the gas-phase dissociative electron attachment e⁻ + GaCl2(PH3) → GaCl2⁻ + PH3; CCSD(T)//ωB97X-D3(BJ) (remark: not checked against measurements); thermochemical threshold at 0 K -2.66 eV
dissociative electron attachment to gas-phase In(O₂CH) giving O₂CH⁻ and In; CCSD(T)//ωB97X-D3(BJ) (remark: not checked against measurements); thermochemical threshold at 0 K 1.03 eV
the gas-phase dissociative ionization e⁻ + ZrCl3(Me-amd) → ZrCl3⁺ + Me-amd + 2 e⁻, Me-amd: N,N'-dimethylacetamidinato; r2SCAN-D4//ωB97X-D3(BJ) (remark: not checked against measurements); thermochemical threshold at 0 K 12.31 eV
the gas-phase dissociative ionization e⁻ + CrO2Br → CrO2 + Br⁺ + 2 e⁻; CCSD(T)//ωB97X-D3(BJ) (remark: not checked against measurements; some of this molecule's thresholds have a large triples correction; spin-contaminated); thermochemical threshold at 0 K 14.74 eV
gas-phase dissociative ionization e⁻ + Al(SiMe3)Cl2 → Al(SiMe3)Cl + Cl⁺ + 2 e⁻; B2GP-PLYP-D3(BJ)//ωB97X-D3(BJ) (remark: not checked against measurements); thermochemical threshold at 0 K 17.85 eV
gas-phase dissociative ionization e⁻ + InMe3(thf) → InMe2(thf) + CH3⁺ + 2 e⁻, thf: tetrahydrofuran; ωB97M-V//ωB97X-D3(BJ) (remark: not checked against measurements); thermochemical threshold at 0 K 12.60 eV
the gas-phase dissociative electron attachment e⁻ + SH(NMe2) → SH + NMe2⁻; ωB97M-V//ωB97X-D3(BJ) (remark: not checked against measurements); thermochemical threshold at 0 K 2.07 eV
gas-phase dissociative electron attachment e⁻ + Sn(NHMe)(NEtMe) → Sn(NHMe) + NEtMe⁻; r2SCAN-D4//ωB97X-D3(BJ) (remark: not checked against measurements); thermochemical threshold at 0 K 1.93 eV
gas-phase reaction e + TaOBr₂ → TaBr₂ + O⁺ + 2e; ωB97M-V//ωB97X-D3(BJ) (remark: not checked against measurements; a ground state's spin is unsure); thermochemical threshold at 0 K 21.85 eV
electron-impact ion-pair formation from gas-phase Si(NCO)₄ yielding Si(NCO)₃⁺ and NCO⁻; r2SCAN-D4//ωB97X-D3(BJ) (remark: not checked against measurements); thermochemical threshold at 0 K 9.12 eV
gas-phase dissociative ionization e⁻ + TiCl2(NEt2) → TiCl2 + NEt2⁺ (rearranged) + 2 e⁻; PBE0-D3(BJ)//ωB97X-D3(BJ) (remark: not checked against measurements); thermochemical threshold at 0 K 8.52 eV
gas-phase DEA pathway of H₂SO₄ with SO₂(OH)⁻ as the ionic fragment and OH as the neutral fragment, parent molecule: sulfuric acid; ωB97M-V//ωB97X-D3(BJ) (remark: not checked against measurements); thermochemical threshold at 0 K 0.58 eV
dissociative ionization of gas-phase IrOCl₃ by electron impact to give IrCl₃⁺ + O + 2e⁻; PBE0-D3(BJ)//ωB97X-D3(BJ) (remark: not checked against measurements; a ground state's spin is unsure); thermochemical threshold at 0 K 13.14 eV
dissociative ionization of gas-phase IrOF₃ by electron impact to give IrOF₂⁺ + F + 2e⁻; ωB97M-V//ωB97X-D3(BJ) (remark: not checked against measurements); thermochemical threshold at 0 K 13.37 eV
the gas-phase dissociative ionization e⁻ + Ir(iPr-amd) → Ir + iPr-amd⁺ (rearranged) + 2 e⁻, iPr-amd: N,N'-diisopropylacetamidinato; B2GP-PLYP-D3(BJ)//ωB97X-D3(BJ) (remark: not checked against measurements; includes a large, rough spin-orbit shift); thermochemical threshold at 0 K 8.88 eV
gas-phase dissociative electron attachment e⁻ + Hf(OEt)4 → Hf(OEt)3 + OEt⁻; ωB97M-V//ωB97X-D3(BJ) (remark: not checked against measurements); thermochemical threshold at 0 K 3.52 eV
gas-phase dissociative electron attachment e⁻ + EtNH2 → C2H5⁻ + NH2, parent molecule: ethylamine; r2SCAN-D4//ωB97X-D3(BJ) (remark: not checked against measurements); thermochemical threshold at 0 K 3.67 eV
gas-phase ion-pair dissociation e⁻ + GaH₂(OH₂) → GaH(OH₂)⁺ + H⁻ + e⁻; CCSD(T)//ωB97X-D3(BJ) (remark: not checked against measurements); thermochemical threshold at 0 K 8.46 eV
dissociative ionization of gas-phase OsO₂F by electron impact to give OsOF⁺ + O + 2e⁻; B2GP-PLYP-D3(BJ)//ωB97X-D3(BJ) (remark: not checked against measurements; a ground state's spin is unsure); thermochemical threshold at 0 K 15.77 eV
the gas-phase ion-pair formation e⁻ + MoBr(CO)3 → MoBr(CO)2⁻ + CO⁺ + e⁻; PBE0-D3(BJ)//ωB97X-D3(BJ) (remark: not checked against measurements); thermochemical threshold at 0 K 13.48 eV
gas-phase dissociative ionization e⁻ + MoCpBr2 → MoCpBr⁺ + Br + 2 e⁻; r2SCAN-D4//ωB97X-D3(BJ) (remark: not checked against measurements); thermochemical threshold at 0 K 9.94 eV
the gas-phase dissociative ionization e⁻ + NbO2Br → NbOBr⁺ + O + 2 e⁻; PBE0-D3(BJ)//ωB97X-D3(BJ) (remark: not checked against measurements); thermochemical threshold at 0 K 14.34 eV
WH₂⁻ formation by electron attachment to gas-phase W(O)H₂ with loss of a neutral oxygen atom; PBE0-D3(BJ)//ωB97X-D3(BJ) (remark: not checked against measurements); thermochemical threshold at 0 K 6.62 eV
gas-phase reaction e + BHCl₂ → BCl₂ + H⁺ + 2e; r2SCAN-D4//ωB97X-D3(BJ) (remark: not checked against measurements); thermochemical threshold at 0 K 17.82 eV